DFT results

| crystal | space group | method | bulk modulus [GPa] |
|---|---|---|---|
| Zn$_{3}$SnS$_{4}$ | Pm$\bar{3}$m | PBEsol | 85 |
| Mn$_{3}$CoPd$_{2}$ | P4/mmm | PET-OMat-S (machine-learned potential) | 129 |
| CoPtPd6Si8 | Pm | MACE-MPA-0 (machine-learned potential) | 157 |
| Au$_{2}$AlGaSSe$_{3}$ | P1 | r2SCAN | 29 |
| Ti$_{3}$WCu$_{2}$ | P4/mmm | r2SCAN | 152 |
| Ag$_{2}$AuSn | P4/mmm | MACE-MPA-0 (machine-learned potential) | 74 |
| SrPb3Po4 | Pm-3m | PET-MAD-S 1.6 (machine-learned potential) | 37 |
| BaPbRuGe$_{2}$ | I4mm | HSE06 | 78 |